Task: estimate the r2SCAN result for an O atom (neighbours Ga at 1.86 Å (which has 4 O), Zn at 1.98 Å (4 O), Zn at 2.24 Å (4 O), In at 2.25 Å (5 O); 2.43 Å from the defect) at an O vacancy (charge +2; the missing O was bonded to 2 In, 1 Ga and 1 Zn; nearest metals Ga at 2.1 Å, In at 2.4 Å, Zn at 2.6 Å, In at 2.8 Å and Zn at 3.2 Å) in amorphous InGaZnO4 (remark: not checked against measurements; a learned potential made the glass; includes a lasting rearrangement of the glass; without the cell's charged background, about 0.2 eV higher per unit of positive charge; with the core hole its sign may differ).
Answer: initial-state chemical shift of the O 1s binding energy from its mean in the defect-free film 0.73 eV and O 1s binding energy shift in the initial-state approximation, relative to the same atom without the defect 0.56 eV